First-principles data

r2SCAN+rVV10 gives the etch step *SbH + HF(g) → F (on 1 Ga) + *SbH-H (HF splitting its H-F bond; once the site has reacted with 1 HF) on bare (110) surface of GaSb (1.58 nm² cell) (remark: charges from the smooth valence density) a Bader charge of the reacting Ga atom at the transition state of 0.30 e, a Bader charge of the reacting Sb atom at the transition state of 0.20 e, a Bader charge of the reacting F atom at the transition state of -0.74 e and a Bader charge of the reacting H atom at the transition state of 0.15 e.